Within PBEsol, randomly placed Rh atoms on Al sites in scandium trialuminide (Pm-3m, #221) (Al-site fraction 16%, overall site fraction 12.0/100) is found to have a minimum Rh–Rh nearest-neighbor distance of 2.86 angstrom, a minimum Rh–Sc nearest-neighbor distance of 2.65 angstrom, a minimum Rh–Al nearest-neighbor distance of 2.58 angstrom, a minimum Sc–Sc nearest-neighbor distance of 3.68 angstrom, a minimum Sc–Al nearest-neighbor distance of 2.74 angstrom and a minimum Al–Al nearest-neighbor distance of 2.68 angstrom.